compound & symmetry & system & theory & remark & result \\
\hline
MeCHO adsorbed on Co(0001), with a full layer of H in fcc hollows & - & adsorbed without dissociation, 1.19/nm² & r2SCAN+rVV10 & at best metastable, as a reacted form is lower in r2SCAN+rVV10 & net QTAIM charge of the adsorbate -0.02 e; adsorption-induced work function change -0.28 eV; adsorbate magnetic moment, Hirshfeld spin analysis, magnitude 0.00 μB \\
*H2O → *OH + *H over Rh(211) & - & - & harmonic transition-state theory on r2SCAN+rVV10//rev-vdW-DF2 & the same calculation in rev-vdW-DF2 missed its lab check on barriers; the slab's lower magnetic state isn't used & log10(kf/s⁻¹) at 200 °C 7.1; log10(kf/s⁻¹) at 300 °C 8.0; log10(kf/s⁻¹) at 400 °C 8.5; common logarithm of the rate constant of the back reaction in s⁻¹ per site, at 300 °C and unit coverages 3.2; log10 of the fraction of gas-phase collisions with the surface that lead to reaction at 300 °C -0.4 \\
Ru & P63/mmc & solute Si on the (0001) surface, unreconstructed, with the A step (close-packed, with a square microfacet), on the vicinal (01-19) surface with terraces 10.5 Å wide on average, between A and B steps in turn, one Si per 8.1 Å of step, with Si attached to the step as an adatom & DFT (PBEsol) & - & Δz above the unrelaxed step-edge atoms -0.30 angstrom; Δx from the unrelaxed step edge (+x towards the lower terrace) 2.07 angstrom; closest Si-Ru contact 2.40 angstrom \\
Pd2Al3 & P-3m1 & disorder due to antisite defects, long-range order parameter S = 0.75, with 1 fully ordered and 0 fully disordered & r2SCAN on PBEsol geometries & - & rough proportion of the projected density of states (PDOS) at the Fermi energy due to aluminum 22 %; rough proportion of the projected density of states (PDOS) at the Fermi energy due to palladium 78 % \\
indium gallium oxide (amorphous, 1 In per 1 Ga) & - & O atom (neighbours In at 2.05 Å (which has 5 O), In at 2.09 Å (6 O), In at 2.09 Å (6 O)), quenched configuration 2, free of defects, after an energy-lowering rearrangement, broadening width 1 eV, measured ZnO peak used as the energy calibration standard & r2SCAN with a full core hole & not checked against measurements; a learned potential made the glass & cross section at the 1st of 3 maxima in the O K-edge NEXAFS spectrum 0.91 Mb; maximum cross-section σ_max of O K-edge absorption peak 2 of 3 0.80 Mb; O K-edge XANES intensity at the top of peak 3 of 3 (as a cross section) 0.75 Mb \\
the aqueous conversion of [Ru(C2H4N4)(H2O)5]³⁺ (octahedral, doublet, ligand bound by 1 ring N, protonated at ring N) to [Ru(C2H5N4)(OH)(H2O)4]³⁺ (octahedral, doublet, ligand bound by 1 ring N, protonated at ring N ×2) & - & balanced by liquid water; ligand, in any protonation state: 3-amino-1,2,4-triazole & PBE0-D3(BJ)/SMD//B3LYP-D4 with no outer waters & not checked against measurements & standard ΔG at 25 °C 2.5 kJ/mol \\
Ru replacing Si at the (131) twin boundary in C54-phase TiSi2 & - & A = 0.73 nm² per solute, unit cell set with c > b > a & RPBE & not checked against measurements & free-surface minus interface segregation energy per solute atom (Rice-Wang, negative = embrittling), with the most stable site on either fracture surface 0.24 eV \\
a-SiO2 with a surface OH coverage of 4.1 per nm² & - & reaction O-H* + Si3H8 → O-SiH(SiH3)2* + H2, at a gas pressure of 10 Pa, in a 1.45 nm² simulation cell & transition-state theory on HSE06-D3(BJ)//r2SCAN+rVV10 & not checked against measurements; one patch of a glass that a learned potential made; the slab has a lower form & common logarithm of k_des in s⁻¹ for the volatile product at 250 °C 12.3 \\
amorphous oxide with a metal composition of In:Ga:Zn = 2:1:2 & - & O atom (bonded to 2 In, 1 Ga and 1 Zn at 1.97 to 2.25 Å), quenched structure 2, no defects & r2SCAN meta-GGA & such values missed their lab check; a learned potential made the glass & ¹⁷O QCC (C_Q) 2.66 MHz; ηQ 0.69 \\
Ir & Fm-3m & randomly placed Si atoms on Ir sites, 12.0 per 100 lattice sites & DFT (PBEsol) & - & rms displacement u_rms of atoms from their lattice sites 0.12 angstrom; largest principal strain against the perfect crystal at equal volume (in any cell, uncertain by up to 2 points) 0.7 % \\
atomic N adsorbed on the clean MgO(100) surface & - & areal density of adsorbates: 0.71 nm⁻² & r2SCAN+rVV10 & - & deformation energy of the substrate 0.72 eV; interaction energy of the deformed adsorbate and surface -1.65 eV; non-local van der Waals contribution to the adsorption energy -0.09 eV; change in zero-point vibrational energy on adsorption 0.08 eV; top harmonic vibrational wavenumber of the adsorbate 887 cm⁻¹ \\
amorphous oxide with a metal composition of In:Ga:Zn = 3:1:1 & - & O atom (bonded to 3 In and 1 Zn; 2.21 Å from the defect) at an O vacancy (charge +2; the missing O was bonded to 2 In and 2 Zn; nearest metals In at 2.0 Å, Zn at 2.3 Å, Zn at 2.3 Å, In at 3.0 Å and Zn at 3.4 Å) & LAK on r2SCAN geometries & such values missed their lab check; a learned potential made the glass; includes a lasting rearrangement of the glass & ¹⁷O QCC (C_Q) -2.19 MHz \\
clean (110) facet of Mo & - & reaction Ru(tmm)(CO)3 → Ru(tmm)(CO)3* (between the inhibitors; Ru(tmm)(CO)3 = tricarbonyl(trimethylenemethane)ruthenium) at a full inhibitor layer of (dimethylamino)trimethylsilane (bound by SiMe3(NMe2) → SiC5H14N* + ½ H2; 2.0 per nm²), at a gas pressure of 10 Pa, in a 1.54 nm² simulation cell & transition-state theory on rev-vdW-DF2//r2SCAN+rVV10 & not checked against measurements; from a constrained structure, not a true saddle; the inhibitors move aside, over an unknown barrier; the top may be a constrained point on the way into the layer; with estimated vibrations & lg(k_rev/s⁻¹), T = 250 °C -32.8; log10 of the reactive sticking coefficient at 250 °C -10.2 \\
MoF5* + SiI3* → MoF4* + SiFI3* on tetragonal MoSi2(112) (Si termination) & - & - & RPBE//rev-vdW-DF2 & this method puts whole depositions too far uphill; an adsorbate has partly split & ΔE_rxn (species adsorbed separately) -0.58 eV \\
tetragonal (P42/nmc) phase of HfO2 doped with Gd on 12.5% of cation sites, with 3.12% of the O sites vacant for charge compensation & - & lattice-matched to the polar phase's (001) plane under 0% biaxial strain, own minimum-energy orientation, cation disorder from a single Hf28Gd4O62 SQS & DFT-LDA & not checked against measurements; the tetragonal cell is distorted, and is tetragonal only on average & smallest pseudocubic lattice constant 5.024 angstrom; length of the middle pseudocubic axis 5.059 angstrom; longest pseudocubic lattice constant 5.198 angstrom \\
bixbyite In2O3 & Ia-3 & P_{In} defect, charge +2, C2 symmetry, local vibrational mode: the 2nd highest of 4 & RPBE at r2SCAN's lattice & its lab check passed, but had no case like this & harmonic vibrational wavenumber 865 cm⁻¹ \\
a-SiC:H with 42 at.% H (modeled as Si40C44H60) & - & reaction Si-C + HF → Si-F + H-C of one molecule with one Si-C bond, attack at Si in 4-fold C coordination, breaking a typical 1.89 Å bond to C, which has 2 H and 2 Si nearest neighbors and bond angles of 105°, 107° and 115° with that bond & PBE0-D3(BJ) on r2SCAN+rVV10 geometries & the same calculation in r2SCAN+rVV10 missed its lab check on reaction energies; the glass is a bond-switching model & ΔrE relative to the infinitely separated molecule and glass, negative if exoergic 0.28 eV \\
diamond cubic Si & Fd-3m & Sn on Si's site next to interstitial C, charge -1, spin 1/2, about Cs symmetry, nucleus: C with 3 Si at 1.76 to 1.79 Å, part of the defect, 1.76 Å from the atom with the most spin & PBEsol on HSE06 geometries & probably depends on the cell's size & A_iso(¹³C) -0.99 MHz; b(¹³C) (where A∥ = a + 2b) 0.51 MHz; ∫(ρ↑ − ρ↓) dV over the atom's Voronoi cell 0.004 electrons \\
RhSi & Pnma & (201) surface, outer planes as cut: Rh/Rh/Si/Si at depths of 0.0/0.2/0.3/1.2 Å, axes: 5.6 × 3.1 × 6.4 Å & r2SCAN+rVV10//rev-vdW-DF2 & not checked against measurements & WF 4.40 eV \\
silicon vacancy (V_Si) in the vicinity of the Si(001)-Si3N4 interface & - & Δz = 1.1 Å into Si from interface 2, bonded to 2 N, 2 Si & TASK & one site in one model; one charge is only metastable; includes a wider rearrangement of the stack; not converged with the cell's size; the same calculation in HSE06 missed its lab check & +2/+1 CTL with respect to the VBM of Si 1.60 eV; +1/0 CTL with respect to the VBM of Si -0.71 eV \\
5-atom Pd cluster on a single sheet of h-BN & - & most stable structure located, not reacted with the substrate & rev-vdW-DF2 & the same calculation in r2SCAN+rVV10 missed its lab check; a much lower form may have been missed; a cluster changed between flat and heaped in this method; the flat form may be barely stable, or a saddle & −E_form per atom of the adsorbed cluster, relative to isolated adatoms (positive = stable) 1.03 eV; single-atom removal energy, referenced to an isolated adatom on the surface 1.36 eV; per-atom energy with the bulk metal as zero 1.87 eV; mean adsorption energy per atom relative to free atoms (positive = exothermic) 2.16 eV; ΔE of fission into supported clusters of size 3 and 2 2.96 eV \\
*Zn(C2H5)Cl → *Zn(C2H5) + *Cl over W(110) & - & - & harmonic transition-state theory on RPBE//rev-vdW-DF2 & no saddle, as the path falls straight to the products; a reactant or product has no intact minimum & common logarithm of the rate constant of the back reaction in s⁻¹ per site, at 300 °C and unit coverages 3.1 \\
stack of α-In2Se3-type Ga2Se3 (fourfold side up), α-In2Se3-type Ga2Se3 (fourfold side down) and α-In2Se3-type Ga2Se3 (fourfold side up) (bottom to top) in AcBbA BcCaB CbAaC stacking & - & stacking notation starts at the bottom, capitals mark anions & DFT-LDA & not checked against measurements & in-plane lattice constant held at the single-layer value 3.736 angstrom; electrostatic potential offset between vacuum plateaus (top minus bottom) 1247.5 mV; out-of-plane 2D polarisation (positive upwards) 11.046 pC/m \\
gas-phase ion-pair formation e⁻ + GaCl2(NMe3) → GaCl(NMe3)⁺ + Cl⁻ + e⁻ & - & - & ωB97M-V//ωB97X-D3(BJ) & not checked against measurements & thermodynamic threshold energy at 0 K 6.75 eV \\
uncovered (100) face of copper & - & surface Cu atom (bonded to 8 Cu, and to O of the adsorbate; 0.1 Å above the adsorbate-free surface's top heavy atom) beside intact adsorbed EtOH, adsorbed at an areal density of 0.99/nm² & PBEsol ΔSCF on r2SCAN+rVV10 geometries & - & Cu 2p3/2 core-level binding energy relative to EF (calibrated against one experimental peak) 932.33 eV; XPS chemical shift of Cu 2p3/2 from the substrate component -0.48 eV \\
hydroxylated anatase TiO2 (001) facet with 4.7 singly coordinated OH groups per nm² & - & C atom (bonded to 3 H and Si; one of 3 alike) of intact adsorbed SiMe3(NMe2), adsorbed at an areal density of 0.78/nm² & HSE06 ΔSCF on r2SCAN+rVV10 geometries & its lab check passed, but had no case like this; the real surface's full reconstruction is left out; at best metastable, as a reacted form is lower & BE(C 1s) relative to E_vac of the surface prior to adsorption (single-line experimental calibration) 289.34 eV \\
gas-phase protolysis Ir(Me-amd)(CO)2 + N2H4 → Ir(NH2NH)(CO)2 + HMe-amd & - & HMe-amd: N,N'-dimethylacetamidine, Me-amd: N,N'-dimethylacetamidinate & ωB97M-V//ωB97X-D3(BJ) & this method missed its lab check on transition metals' reaction enthalpies & reaction enthalpy ΔHr (298 K) 56.9 kJ/mol; Gibbs free energy of the products relative to the reactants at 100 °C and 1 bar 52.7 kJ/mol; Gibbs free energy of the products relative to the reactants at 200 °C and 1 bar 50.1 kJ/mol; Gibbs free energy of the products relative to the reactants at 300 °C and 1 bar 47.1 kJ/mol; Gibbs free energy of the products relative to the reactants at 400 °C and 1 bar 43.9 kJ/mol \\
hydroxylated m-ZrO2(-111) surface (4.5 bridging OH/nm²) & - & reaction O-H* + MoCl5 → O-MoCl4* + HCl at a full inhibitor layer of aniline (bound by aniline + OH* → C6H6N* + H2O; 2.3 per nm²), less one molecule per cell,, at a gas pressure of 10 Pa, in a 1.33 nm² simulation cell & transition-state theory on HSE06-D3(BJ)//r2SCAN+rVV10 & not checked against measurements; its electronic state is in doubt; with estimated vibrations & Ea(from adsorbed state, 400 °C) in the Arrhenius rate law 0.76 eV; log10[k(400 °C)/s⁻¹] for the adsorbed precursor state reacting 7.9; lg(k_rev/s⁻¹), T = 400 °C 6.9; log10 of the reactive sticking coefficient at 400 °C 0.0 \\
low-density non-crystalline InGaZnO4 (mass density 5.53 g/cm³) & - & In atom (neighbours O at 2.07, 2.08, 2.09, 2.23, 2.27 and 2.49 Å; nearest metal Zn at 3.05 Å; 4.7 Å from the defect) at an O vacancy (charge +1; the missing O was bonded to 1 In, 1 Ga and 2 Zn; nearest metals Ga at 1.8 Å, Zn at 2.0 Å, In at 2.3 Å, Zn at 2.6 Å and Ga at 3.5 Å) & LAK on r2SCAN geometries & not checked against measurements; a learned potential made the glass; the isotropic part lacks core polarization; this form is never the stable one in HSE06 & a_iso(¹¹⁵In) 83.0 MHz; ¹¹⁵In A-tensor principal value (smallest by absolute value) 81.0 MHz; second-strongest principal hyperfine coupling to the indium-115 nucleus 81.0 MHz; strongest principal hyperfine coupling to the indium-115 nucleus 88.0 MHz \\
wurtzite ZnO & P6_3mc & Va_{Zn} defect, charge -1, spin 1/2, about Cs symmetry, nucleus: O with 3 Zn at 2.00 to 2.01 Å, with the most spin & PBEsol on HSE06 geometries & - & Fermi contact hyperfine coupling a_iso of ¹⁷O -16.5 MHz; b(¹⁷O) in A∥ = a + 2b -54.9 MHz; ¹⁷O quadrupole coupling constant -2.54 MHz; ∫(ρ↑ − ρ↓) dV over the atom's Voronoi cell 0.384 electrons \\
vacancy-compensated In-doped ZrO2 (monoclinic, P21/c) with 6.25% In on cation sites and 1.56% vacancies on O sites & - & lattice-matched to the polar phase's (001) plane under -2% biaxial strain, own minimum-energy orientation, cation disorder from a single Zr30In2O63 SQS & r2SCAN+rVV10 & not checked against measurements & smallest pseudocubic lattice constant 4.968 angstrom; length of the middle pseudocubic axis 5.164 angstrom; longest pseudocubic lattice constant 5.378 angstrom \\
clean Ge(001)-2×1, with its top layer of Si & - & reaction Ge2H6(g) → GeH3* + GeH3* (dissociative adsorption; the two halves go to facing atoms of two dimer rows) at whichever two nearby dimer atoms give the lowest path (bare Si and bare Si), 2.56 nm² cell & HSE06-D3(BJ)//r2SCAN+rVV10 & r2SCAN+rVV10 missed its lab check on barriers; a state with two lone dangling bonds may have a lower, spin-polarized form & activation energy from the adsorbed state 0.57 eV; TS energy vs. separated reactants -0.31 eV; Ea,rev 2.11 eV; overall barrier height, largest energy difference between any state and a later, higher one 0.57 eV \\